First-principles data

Crystal & Symmetry & System & Functional & Remark & Result \\
\hline
Zn$_{4}$GeSi$_{3}$N$_{8}$ & P$\bar{4}$ & ε$_{biax}$ = +1.6% in the (110) plane, all other strains zero & DFT (LDA) & doubtful & orientationally averaged effective hole mass (harmonic average) 1.429 m_e \\
In$_{4}$P$_{2}$AsSb & P$\bar{4}$2m & - & MACE-MPA-0+D3(BJ) (machine-learned potential) & - & elastic stiffness constant C$_{44}$ 31.18 GPa; ν$_{H}$ 0.338; empirically estimated Vickers hardness 3.272 GPa; longitudinal sound speed in the polycrystalline material 4.128 km s⁻¹; transverse acoustic velocity v$_{T}$ in polycrystalline form 2.041 km s⁻¹; Debye temperature Θ$_{D}$ from the average sound velocity 222.9 K \\